Computed values

formula  space group  case  theory  remark  result
CaCrNiAs2  #119  -  r²SCAN  doubtful  cell parameter a 3.880 Å; unit-cell parameter c 12.14 Å
Hf2CrB6 (10-10) surface  #191  13.8 Å slab  r²SCAN  -  total magnetic moment per atom 0.18 μB per atom
TlGeSbBr6 (11-20) surface  #149  7.1 Å slab  GGA-PBEsol  -  EA 3.85 eV
auricupride (AuCu3)  -  Zn replacing Au (Zn_Au), substitution level 1/8  GGA-PBEsol  -  substitution energy E_sub 0.03 eV
CdZnSe2 (100) surface  #31  8.2 Å slab  r²SCAN  -  EA 3.88 eV
LaY3Hf3  #38  -  r²SCAN  -  density 7.905 g cm⁻³; nearest-neighbor distance averaged over all atoms 3.258 Å; cell parameter a 4.703 Å; length of lattice vector b 4.707 Å; unit-cell parameter c 35.72 Å; average distance from Y to its 12 nearest neighbors 3.515 Å
Sb6Se2Te7  #8  freestanding sheet, 2-layer slab  rVV10  doubtful  EA 4.64 eV
MgHgI2  -  film with its surfaces parallel to the (11-20) planes, slab thickness of about 8 Å, surface indexed in the ordered cell  HISS  -  calculated direct gap Eg,dir 2.419 eV
VAl2Cl8  #15  -  r²SCAN  -  maximum atom-resolved spin moment 2.608 μ_B
Co2Al2Ge  #164  neutral Ge vacancy defect (Vac_Ge), 30-atom supercell, referenced to the pure elements  LDA  doubtful: it includes the strain energy of another functional's geometry  formation energy 3.66 eV
SnGe7  #6  neutral Ge vacancy defect (Vac_Ge) (site 11 of 14), 32-site supercell  HSE06  -  D(E) averaged from about 0.4 eV below to about 0.4 eV above EF 0.131 states/eV per atom
CaSn2Se3 (010) surface  #12  12.7 Å slab  HSE06  -  EA 4.17 eV
Ta2MoPd  #123  Fe replacing Mo (Fe_Mo), substitution level 1/8  r²SCAN  -  cell parameter a 3.240 Å; unit-cell parameter c 6.278 Å; mean distance between the dopant and its 8 nearest neighbours 2.722 Å; relative change in mean atomic volume -0.650 %
Cs2ThI6 (10-10) surface  #164  7.2 Å slab  r²SCAN  -  calculated direct gap Eg,dir 3.524 eV
RhGaSb  F-43m  neutral Rh-on-Sb antisite, 24-atom cell, from the pure elements  GGA-PBEsol  -  formation energy 1.25 eV
MgCu5Ga2  #123  neutral antisite Cu on the Ga sublattice (Cu_Ga) (8-fold site), 32-site supercell  r²SCAN  -  average nearest-neighbor outward relaxation at the defect site -0.022 Å; maximum change in position of a host atom 0.038 Å
Na3WO3F3  #146  neutral antisite W on the Na sublattice (W_Na) (site 3 of 3), 30-site supercell  GGA-PBEsol  -  calculated largest gap near EF 2.080 eV; calculated gap between the highest occupied and lowest unoccupied levels 0.000 eV
MgHgZnCdS4  #8  -  PET-OMat-S (machine-learned potential)  -  enthalpy of formation -0.74 eV per atom
Tl4InI5 (010) surface  #71  13.7 Å slab  r²SCAN+rVV10  -  calculated band gap Eg 2.39 eV
BaCuSi (100) surface  #129  4.2 Å slab  r²SCAN+SOC  doubtful: it includes the strain energy of another functional's geometry  E_surf 0.76 J/m^2
Al7P2AsSb4  R3m  Sn substituting for Sb (site 1 of 4), 1 in 16  N12  doubtful: the moment doesn't fit the electron count, so bands are partly filled on this k-mesh  total spin magnetic moment of the cell 0.556 μ_B; maximum atom-resolved spin moment 0.098 μ_B
AgBF5  #85  -  SCAN  -  D(E) averaged from about 0.4 eV below to about 0.4 eV above EF 0.100 states/eV per atom
Y2Cu7Al  P-4m2  neutral Cu vacancy (site 2 of 5), 40-atom cell, from the pure elements  SOGGA11  doubtful: it includes the strain energy of another functional's geometry  formation energy 0.50 eV
Ag3Te  Pm-3m  (311) surface, 7.7 Å film  GGA-PBEsol  -  EA 4.86 eV